Calculated properties

## OH-terminated α-Al2O3(0001) with 15.3 bridging OH nm⁻², band of the O-H stretch of OH bonded to two Al (one mode per cell) at the reacting site after the step O-H* + O-Hf(OH)3* → (O)2Hf(OH)2* + H2O (earlier: HfCl4 binds at O-H and loses Cl as HCl, then H2O replaces the grafted group's Cl with OH, releasing HCl (three times)), cell covering 1.4 square nanometres
r2SCAN+rVV10 results
remark: not checked against measurements; the product may have lower forms
infrared intensity I⊥ (per cell, field perpendicular to the surface plane): 8.4 km/mol

## gaseous isoprene, name: 2-methyl-1,3-butadiene
binary-encounter-Bethe (BEB) theory on G0W0 levels//ωB97X-D3(BJ) results
remark: not checked against measurements
Maxwellian electron-impact ionization rate coefficient at Te = 2 eV: 3.6e-16 m³/s
Maxwellian electron-impact ionization rate coefficient at Te = 3 eV: 2.8e-15 m³/s
Maxwellian electron-impact ionization rate coefficient at Te = 5 eV: 1.8e-14 m³/s
Maxwellian electron-impact ionization rate coefficient at Te = 10 eV: 9.2e-14 m³/s

## the gas-phase silylation Zr(N(CH3)2)4 + SiH4 → Zr(N(CH3)2)3(SiH3) + HN(CH3)2
PW6B95-D3(BJ)//ωB97X-D3(BJ) results
remark: not checked against measurements
activation enthalpy at 298 K relative to the separated reactants on the singlet surface: 99.3 kJ/mol

## F-covered bixbyite Y2O3(111) with 3.1 F atoms per nm², ligand transfer F* + Si(CH3)4 → CH3* + SiF(CH3)3, which hands CH3 to a top Y atom (originally bonded to 3 O and 3 F), simulation cell with a 1.94 nm² cross-section parallel to the surface
RPBE//r2SCAN+rVV10 results
remark: r2SCAN+rVV10 missed its lab check on barriers; the reagent may bind far more strongly at the surface's O
activation barrier relative to the adsorbed state: 3.32 eV
overall barrier height with desorption, max(Ej − Ei) for state j after state i: 3.56 eV

## the gas-phase oxidative addition Rh(EtCp)(CO) + SiH2Cl2 → Rh(SiH2Cl)(EtCp)Cl(CO)
r2SCAN-D4//ωB97X-D3(BJ) results
remark: the same calculation in ωB97M-V missed its lab check on transition metals' reaction enthalpies
enthalpy change of the reaction at 298 K: -163.1 kJ/mol

## TiSi2 (Fddd), free-standing 1.24 nm thick (111) film, with a the shortest axis and c the longest, 20 atomic layers, both faces Si-terminated and cut 0.28 Å above the next Si layer, with 4.4 Cl atoms/nm² adsorbed in an ordered layer on the top face, 300 K, current along [1-10], by projection on atomic spheres
r2SCAN results
proportion of the total ballistic conductance G_bal in the chlorine adlayer: 0.8 %
G_layer/G_total (ballistic, layer 1 from the top, Si): 1.8 %
G_layer/G_total (ballistic, layer 2 from the top, Si): 3.1 %
G_layer/G_total (ballistic, layer 3 from the top, Si): 3.8 %
G_layer/G_total (ballistic, layer 4 from the top, Ti): 12.0 %
G_layer/G_total (ballistic, layer 5 from the top, Ti): 11.2 %

## O diffusion along the Σ5(310)[001] symmetric tilt GB in bcc W
RPBE results
remark: the same calculation in r2SCAN missed its lab check
Q along [001] (formation + migration): 0.79 eV
Q along [1-30] (formation + migration): 1.31 eV
activation energy difference relative to bulk diffusion, along the easiest direction: 0.59 eV
activation enthalpy of s·δ·Dgb relative to volume diffusion, lowest-energy direction: -1.93 eV

## pristine Pt(111), C atom (bonded to H and 2 C, and to Pt of the surface; one of 5 alike) of intact adsorbed aniline, 0.94 nm⁻² coverage
r2SCAN on r2SCAN+rVV10 geometries results
net Bader charge of the carbon atom in the ground state: -0.01 e
Bader charge on C in the core-hole state, including the charge of the hole: -1.07 e
adsorbate's uptake of Bader electrons in response to core ionisation (overstates the charge transfer): 0.88
max–min spread in initial-state C 1s chemical shifts among like atoms: 0.17 eV

## polar orthorhombic HfO2 (Pca21), Sc–Ta complex (ScHf–TaHf), most favourable atomic arrangement for each defect charge
HSE06 results
remark: the supercell may bias an open shell's anisotropy; not checked against measurements
dE_f/dε_∥ ((001) biaxial strain, tension positive, charge state +1, EF = E_VBM): 71 meV/%
linear coefficient of E_f(ε) for uniaxial stress in the [100] direction, ε > 0 in tension, charge state +1, εF at the VBM: 10 meV/%

## amorphous InGaZnO4 with a surface OH density of 6.9 nm⁻², band of the bend of OH bonded to Ga and In (mixed with the bend of OH bonded to two Zn; the 4th highest in wavenumber of 4 such; 2 modes per cell) at the reacting site before the step O-SiH2(NEt2)* + H2O → O-SiH2(OH)* + HNEt2 (earlier: SiH2(NEt2)2 binds at O-H and loses NEt2 as HNEt2), cell covering 1.2 square nanometres
r2SCAN+rVV10 results
remark: such values missed their lab check in r2SCAN+rVV10; one small patch, and a learned potential made the glass
harmonic frequency ω of the band's lowest-frequency mode: 742 cm^-1
position of the band's highest-lying mode in the harmonic approximation: 771 cm^-1
harmonic frequency (E ⊥ surface): 753 cm^-1
band position (harmonic, electric vector parallel to the surface): 762 cm^-1

## Ru(CO)4 on the CH3CH(CH2)CH3-modified RuAl(100) slab (aluminum termination, initial CH3CH(CH2)CH3 surface density 1.9 per nm²), 1.07 nm² of surface per periodic cell
rev-vdW-DF2 results
remark: this method missed its lab check on clean surfaces; an adsorbed state may be short-lived; it may split as it lands
surface binding energy of the adsorbate, Eb (negative if bound): -2.98 eV
change in adsorption energy relative to the clean surface (positive = weaker binding): 0.10 eV

## clean GaN(10-10) surface, reaction Ga(CH3)3(g) → Ga(CH3)2* + CH3* (dissociative adsorption; Ga(CH3)2 goes to the N atom and CH3 to the Ga atom) at two top atoms that face each other across a trough (bare Ga and bare N), cell cross-section 1.32 nm² parallel to the surface
r2SCAN+rVV10 results
remark: not checked against measurements
adsorption energy prior to reaction, negative for binding: -1.67 eV
reaction energy with the separated reactants as the zero of energy, to the product: -2.01 eV

## rhombohedral BaTiO3, interstitial As (As_i)
HSE06 results
remark: a lower state may be missing; the host's gap is unsure; this method missed its lab check
charge-state transition level (+/3+) under the CBM: 0.95 eV
charge-state transition level (-/+) under the CBM: 0.82 eV

## diamond cubic Si (Fd-3m), Zn on Si's site next to interstitial F, net spin 2 μB at charge +1 and 1 μB at charge 0
HISS results
remark: the spin is unsure; such values missed their lab check
effective phonon energy at charge +1, +1/0 configuration coordinate: 14 meV
E_rel (q = 0, from the q = +1 geometry): 0.24 eV
S (q = 0, from the q = +1 geometry): 15
effective phonon energy at charge 0, +1/0 configuration coordinate: 16 meV
emission bandwidth at 0 K for electron capture by a center of charge +1: 0.13 eV

## MgO, interstitial Al (Al_i), at the global minimum of its migration energy profile
PBEsol results
remark: not checked against measurements
algebraically smallest eigenvalue of Pij, the elastic dipole tensor, in the +1 charge state with EF at the valence-band edge (positive if the crystal expands): 23.6 eV
middle principal elastic dipole moment at charge +1, Fermi level at VBM (sign convention: positive expands the crystal): 23.6 eV
maximum principal elastic dipole, charge +1, EF − E_VBM = 0 (positive for expansion): 40.7 eV

## a-SiO2 (4.1 OH/nm²), C atom (in C2H8NSi; bonded to 2 H, N and C) of the adsorbed product of the step O-SiH2(NEt2)* → O-SiH2(NHEt)* + CH2=CH2 (earlier: SiH2(NEt2)2 binds at O-H and loses NEt2 as HNEt2), 0.69 nm⁻² coverage
HSE06 ΔSCF on r2SCAN+rVV10 geometries results
remark: its lab check passed, but had no case like this; one small patch, and a learned potential made the glass; the surface is metastable, as it has a lower form; the product may have lower forms
binding energy Eb of the carbon 1s level with respect to the vacuum level of the surface without adsorbates (calibrated to one measured line): 291.57 eV

## a-In–Ga–Zn–O with cation ratio In:Ga:Zn = 2:1:3, O atom (bonded to 1 In and 3 Zn; 2.79 Å from the defect) at interstitial H (charge -1; as H on metal; nearest metals Zn at 1.7 Å, Zn at 1.7 Å, Zn at 2.6 Å, Zn at 2.7 Å and Zn at 3.0 Å)
r2SCAN results
remark: not checked against measurements; a learned potential made the glass; usually not the lowest form at this charge; includes a lasting rearrangement of the glass; without the cell's charged background, about 0.2 eV higher per unit of positive charge; with the core hole its sign may differ
initial-state O 1s binding energy relative to the average for oxygen in the defect-free film: -0.20 eV
change in the atom's initial-state O 1s binding energy on introducing the defect: -0.56 eV

## a-In–Ga–Zn–O with cation ratio In:Ga:Zn = 1:1:2, Zn atom (bonded to 4 O; 3.39 Å from the defect) at an O vacancy holding two H (charge +2; as one H on metal and a hydroxyl; the missing O was bonded to 1 In, 1 Ga and 2 Zn; nearest metals Zn at 2.0 Å, Zn at 2.0 Å, In at 2.2 Å, Ga at 2.4 Å and Zn at 3.4 Å)
HSE06 on r2SCAN geometries results
remark: such values missed their lab check; a learned potential made the glass
nuclear quadrupole coupling constant C_Q of ⁶⁷Zn: -26.1 MHz

## an extra Ni atom in amorphous SiOCN with 11% H, charge 0, mean over cells
r2SCAN+rVV10 on r2SCAN geometries results
remark: not checked against measurements; the glass is a bond-switching model; a lower path may be missing
activation barrier for moving 10 Å from the ground-state site: 2.49 eV

## the reaction N2O* → N2* + O* on Mo(110) precovered with 1.8 CH2CHCHCH2 per nm², 1.12 nm² cell
harmonic transition-state theory on rev-vdW-DF2 results
remark: this method missed its lab check on clean surfaces' barriers; the layer rearranges into a higher form than its reference, and a lower one may exist; an adsorbed state may be short-lived; it may split as it lands; the layer has a lower arrangement that the search missed; no saddle, as the path falls straight to the products
log10 of the forward rate constant in s⁻¹ at 200 °C: 13.0
log10 of the forward rate constant in s⁻¹ at 300 °C: 13.1
log10 of the forward rate constant in s⁻¹ at 400 °C: 13.1

## a-In–Ga–Zn–O with cation ratio In:Ga:Zn = 1:2:1, O atom (bonded to 2 In, 1 Ga and 1 Zn; to 2 In and 1 Ga without the defect; 3.93 Å from the defect) at an O vacancy with two H 2.2 and 4.7 Å away (charge +2; as one H on metal and a hydroxyl; the missing O was bonded to 2 In, 1 Ga and 1 Zn; the metals nearest to the vacant site are Zn at 2.0 Å, Ga at 2.1 Å, In at 2.5 Å, In at 2.9 Å and Ga at 3.2 Å)
HSE06 on r2SCAN geometries results
remark: such values missed their lab check; a learned potential made the glass
C_Q (e²qQ/h) of ¹⁷O: 4.03 MHz

## Se-for-anion substituted Pca21 HfO2, 6.25% of the anion sites, zero external stress, Hf32O60Se4 periodic cell, one domain, index 1 for the long axis and 3 for the polar axis, pointing along P relative to fluorite
r2SCAN+rVV10 results
remark: not checked against measurements
C44: 74 GPa
C55: 88 GPa
C66: 107 GPa

## amorphous In-Zn oxide (In:Zn = 1:2), Zn atom (bonded to 4 O and 1 H; to 4 O without the defect; 1.87 Å from the defect) at interstitial H (charge -1; as H on metal; nearest metals In at 1.8 Å, Zn at 1.9 Å, Zn at 2.1 Å, In at 2.9 Å and In at 2.9 Å)
HSE06 on r2SCAN geometries results
remark: such values missed their lab check; a learned potential made the glass; usually not the lowest form at this charge
nuclear quadrupole coupling constant C_Q of ⁶⁷Zn: 26.1 MHz

## amorphous In-Ga oxide (In:Ga = 1:5), O atom (bonded to 3 Ga; 1.93 Å from the defect) at an O vacancy (charge +2; the missing O was bonded to 3 Ga; nearest metals Ga at 2.2 Å, Ga at 2.6 Å, Ga at 2.9 Å, Ga at 3.1 Å and Ga at 3.1 Å)
r2SCAN results
remark: such values missed their lab check; a learned potential made the glass
C_Q (e²qQ/h) of ¹⁷O: 5.40 MHz
EFG asymmetry parameter η: 0.23